DFT results

| compound | symmetry | theory | result |
|---|---|---|---|
| NiAl3 | #62 | DFT-r2SCAN | square root of the a-axis mean-square displacement of Ni at 298 K 0.068 Å; √⟨u_b²⟩ of Ni at 298 K 0.064 Å; u_rms of Ni along c at 298 K 0.075 Å; square root of the a-axis mean-square displacement of Al at 298 K 0.085 Å; √⟨u_b²⟩ of Al at 298 K 0.084 Å; u_rms of Al along c at 298 K 0.083 Å |
| InAl2CrS6 | #15 | DFT-r2SCAN | square root of the a-axis mean-square displacement of Cr at 298 K 0.081 Å; √⟨u_b²⟩ of Cr at 298 K 0.077 Å; u_rms of Cr along c at 298 K 0.075 Å; square root of the a-axis mean-square displacement of S at 298 K 0.101 Å; √⟨u_b²⟩ of S at 298 K 0.093 Å; u_rms of S along c at 298 K 0.088 Å |
| NZP-type CaZr4(PO4)6 | - | DFT-r2SCAN | u_rms of Ca along c at 298 K 0.074 Å; rms displacement of Ca perpendicular to c at 298 K 0.134 Å; u_rms of Zr along c at 298 K 0.066 Å; rms displacement of Zr perpendicular to c at 298 K 0.070 Å; u_rms of P along c at 298 K 0.081 Å; rms displacement of P perpendicular to c at 298 K 0.072 Å |
| K4Re2OCl10 | #139 | r²SCAN+rVV10 | u_rms of Cl along c at 298 K 0.155 Å; rms displacement of Cl perpendicular to c at 298 K 0.150 Å |
| Nb4SiTe4 | #55 | r²SCAN+rVV10 | square root of the a-axis mean-square displacement of Te at 298 K 0.102 Å; √⟨u_b²⟩ of Te at 298 K 0.102 Å; u_rms of Te along c at 298 K 0.092 Å |
| YSiF7 | #4 | DFT-r2SCAN | square root of the a-axis mean-square displacement of Y at 298 K 0.068 Å; √⟨u_b²⟩ of Y at 298 K 0.074 Å; u_rms of Y along c at 298 K 0.066 Å; square root of the a-axis mean-square displacement of Si at 298 K 0.069 Å; √⟨u_b²⟩ of Si at 298 K 0.072 Å; u_rms of Si along c at 298 K 0.065 Å |
| C4H6CdO2S4 | C2/c | r²SCAN+rVV10 | square root of the a-axis mean-square displacement of C at 298 K 0.138 Å; √⟨u_b²⟩ of C at 298 K 0.160 Å; u_rms of C along c at 298 K 0.142 Å; square root of the a-axis mean-square displacement of O at 298 K 0.134 Å; √⟨u_b²⟩ of O at 298 K 0.170 Å; u_rms of O along c at 298 K 0.146 Å |
| Cu2Cr3TiS8 | R-3m | DFT-r2SCAN | u_rms of S along c at 298 K 0.081 Å; rms displacement of S perpendicular to c at 298 K 0.082 Å |
| Sr3Lu4O9 | #146 | DFT-r2SCAN | u_rms of Sr along c at 298 K 0.098 Å; rms displacement of Sr perpendicular to c at 298 K 0.085 Å; u_rms of Lu along c at 298 K 0.064 Å; rms displacement of Lu perpendicular to c at 298 K 0.066 Å; u_rms of O along c at 298 K 0.090 Å; rms displacement of O perpendicular to c at 298 K 0.091 Å |
| AgHg2AlTe4 | #121 | r²SCAN+rVV10 | u_rms of Te along c at 298 K 0.140 Å; rms displacement of Te perpendicular to c at 298 K 0.140 Å |
| ilmenite-type ZnGeO3 | R-3 | DFT-r2SCAN | u_rms of Zn along c at 298 K 0.085 Å; rms displacement of Zn perpendicular to c at 298 K 0.074 Å; u_rms of Ge along c at 298 K 0.066 Å; rms displacement of Ge perpendicular to c at 298 K 0.056 Å; u_rms of O along c at 298 K 0.076 Å; rms displacement of O perpendicular to c at 298 K 0.068 Å |
| KCO2N3 | #14 | DFT-r2SCAN | square root of the a-axis mean-square displacement of O at 298 K 0.173 Å; √⟨u_b²⟩ of O at 298 K 0.203 Å; u_rms of O along c at 298 K 0.216 Å; square root of the a-axis mean-square displacement of N at 298 K 0.153 Å; √⟨u_b²⟩ of N at 298 K 0.189 Å; u_rms of N along c at 298 K 0.180 Å |
| CrVO4-type InPO4 | - | DFT-r2SCAN | square root of the a-axis mean-square displacement of In at 298 K 0.082 Å; √⟨u_b²⟩ of In at 298 K 0.074 Å; u_rms of In along c at 298 K 0.064 Å; square root of the a-axis mean-square displacement of P at 298 K 0.060 Å; √⟨u_b²⟩ of P at 298 K 0.066 Å; u_rms of P along c at 298 K 0.070 Å |
| K3VO(CO3)(O2)2 | #8 | DFT-r2SCAN | square root of the a-axis mean-square displacement of K at 298 K 0.164 Å; √⟨u_b²⟩ of K at 298 K 0.134 Å; u_rms of K along c at 298 K 0.136 Å; square root of the a-axis mean-square displacement of V at 298 K 0.114 Å; √⟨u_b²⟩ of V at 298 K 0.115 Å; u_rms of V along c at 298 K 0.107 Å |
| BaCaMgP2 | Cmc21 | r²SCAN+rVV10 | square root of the a-axis mean-square displacement of Ba at 298 K 0.099 Å; √⟨u_b²⟩ of Ba at 298 K 0.095 Å; u_rms of Ba along c at 298 K 0.124 Å; square root of the a-axis mean-square displacement of Ca at 298 K 0.096 Å; √⟨u_b²⟩ of Ca at 298 K 0.108 Å; u_rms of Ca along c at 298 K 0.088 Å |
| Sn(SO4)2·2H2O | #14 | r²SCAN+rVV10 | square root of the a-axis mean-square displacement of S at 298 K 0.093 Å; √⟨u_b²⟩ of S at 298 K 0.117 Å; u_rms of S along c at 298 K 0.092 Å; square root of the a-axis mean-square displacement of O at 298 K 0.120 Å; √⟨u_b²⟩ of O at 298 K 0.140 Å; u_rms of O along c at 298 K 0.128 Å |
| RbLi6(BO3)2F | #62 | DFT-r2SCAN | square root of the a-axis mean-square displacement of Rb at 298 K 0.139 Å; √⟨u_b²⟩ of Rb at 298 K 0.134 Å; u_rms of Rb along c at 298 K 0.164 Å; square root of the a-axis mean-square displacement of Li at 298 K 0.110 Å; √⟨u_b²⟩ of Li at 298 K 0.121 Å; u_rms of Li along c at 298 K 0.106 Å |
| BaBiMgF7 | P21/c | DFT-r2SCAN | square root of the a-axis mean-square displacement of Mg at 298 K 0.109 Å; √⟨u_b²⟩ of Mg at 298 K 0.098 Å; u_rms of Mg along c at 298 K 0.096 Å; square root of the a-axis mean-square displacement of F at 298 K 0.149 Å; √⟨u_b²⟩ of F at 298 K 0.136 Å; u_rms of F along c at 298 K 0.136 Å |
| Nd3RuO7 | #38 | DFT-r2SCAN | square root of the a-axis mean-square displacement of Nd at 298 K 0.071 Å; √⟨u_b²⟩ of Nd at 298 K 0.071 Å; u_rms of Nd along c at 298 K 0.114 Å; square root of the a-axis mean-square displacement of Ru at 298 K 0.054 Å; √⟨u_b²⟩ of Ru at 298 K 0.055 Å; u_rms of Ru along c at 298 K 0.092 Å |
| CuVO(SeO3)2 | #14 | r²SCAN+rVV10 | square root of the a-axis mean-square displacement of Se at 298 K 0.087 Å; √⟨u_b²⟩ of Se at 298 K 0.083 Å; u_rms of Se along c at 298 K 0.083 Å; square root of the a-axis mean-square displacement of O at 298 K 0.118 Å; √⟨u_b²⟩ of O at 298 K 0.096 Å; u_rms of O along c at 298 K 0.100 Å |
| Sr3AlHO4 | I4/mcm | DFT-r2SCAN | u_rms of H along c at 298 K 0.190 Å; rms displacement of H perpendicular to c at 298 K 0.139 Å |
| TlTmTe2 | #166 | r²SCAN+rVV10 | u_rms of Tl along c at 298 K 0.148 Å; rms displacement of Tl perpendicular to c at 298 K 0.156 Å; u_rms of Tm along c at 298 K 0.112 Å; rms displacement of Tm perpendicular to c at 298 K 0.100 Å; u_rms of Te along c at 298 K 0.106 Å; rms displacement of Te perpendicular to c at 298 K 0.103 Å |
| CaRhO3 | #63 | DFT-r2SCAN | square root of the a-axis mean-square displacement of O at 298 K 0.070 Å; √⟨u_b²⟩ of O at 298 K 0.073 Å; u_rms of O along c at 298 K 0.071 Å |
| CaNiGa2 | #63 | DFT-r2SCAN | square root of the a-axis mean-square displacement of Ga at 298 K 0.084 Å; √⟨u_b²⟩ of Ga at 298 K 0.116 Å; u_rms of Ga along c at 298 K 0.081 Å |